## rutile VO2(100) surface, 11.3 Å film
PBE results
density of electronic states g(E) within roughly 0.2 eV on either side of the Fermi level: 0.428 states/eV per atom
spin polarization near the Fermi level: 98.14 %
maximum spin magnetic moment on a single atom: 1.263 μ_B

## rock-salt InN (Fm-3m), (001) surface, 7.0 Å film
PBEsol results
density of electronic states g(E) within roughly 0.2 eV on either side of the Fermi level: 0.175 states/eV per atom

## Ca2Au2Pb(100) surface (#127), 4.0 Å film
WC results
remark: doubtful
density of electronic states g(E) within roughly 0.2 eV on either side of the Fermi level: 0.601 states/eV per atom

## MgSb2 (P21/m), (010) surface, 10.1 Å film
PBE results
density of electronic states g(E) within roughly 0.2 eV on either side of the Fermi level: 0.191 states/eV per atom

## Nb, (001)-oriented slab, about 10 Å thick, with Ag for the outermost Nb
PBE results
density of electronic states g(E) within roughly 0.2 eV on either side of the Fermi level: 1.029 states/eV per atom

## Au5CuSn6 (P-3m1), (10-10) surface, 11.2 Å film
vdW-DF-C09 results
density of electronic states g(E) within roughly 0.2 eV on either side of the Fermi level: 0.493 states/eV per atom

## TiN(110) surface, 6.0 Å film
WC results
density of electronic states g(E) within roughly 0.2 eV on either side of the Fermi level: 0.542 states/eV per atom

## ordered Ga0.5Al0.5(10-10) surface (#166), 6.7 Å film
PBEsol results
remark: doubtful
density of electronic states g(E) within roughly 0.2 eV on either side of the Fermi level: 0.343 states/eV per atom

## ScNbSe4 (P2/m), sheet, 2 layers
LDA results
density of electronic states g(E) within roughly 0.2 eV on either side of the Fermi level: 0.181 states/eV per atom

## Al2MnCu(110) surface (#123), 7.9 Å film
PBEsol results
density of electronic states g(E) within roughly 0.2 eV on either side of the Fermi level: 0.587 states/eV per atom
spin polarization near the Fermi level: -4.85 %
maximum spin magnetic moment on a single atom: 2.835 μ_B

## Ta2TiC3(001) surface (#71), 14.0 Å film
r²SCAN results
density of electronic states g(E) within roughly 0.2 eV on either side of the Fermi level: 0.303 states/eV per atom

## Ti4CN(100) surface (#65), 3.5 Å film
PBEsol results
density of electronic states g(E) within roughly 0.2 eV on either side of the Fermi level: 0.995 states/eV per atom

## CoCu (#187)
PBE results
density of electronic states g(E) within roughly 0.2 eV on either side of the Fermi level: 0.962 states/eV per atom
mean Fermi velocity ⟨vF⟩: 3.267 10⁵ m/s
spin polarization near the Fermi level: -64.44 %
maximum spin magnetic moment on a single atom: 1.625 μ_B

## FeB-type TiSi (Pnma), (001) surface, 5.0 Å film
PBE results
density of electronic states g(E) within roughly 0.2 eV on either side of the Fermi level: 1.231 states/eV per atom

## TaW2C3 (P-6m2), (11-20) surface, 7.3 Å film
r²SCAN results
density of electronic states g(E) within roughly 0.2 eV on either side of the Fermi level: 0.514 states/eV per atom

## Fe3Ni2(0001) surface (#166), 8.1 Å film
PBEsol results
density of electronic states g(E) within roughly 0.2 eV on either side of the Fermi level: 1.239 states/eV per atom
spin polarization near the Fermi level: -66.76 %
maximum spin magnetic moment on a single atom: 3.031 μ_B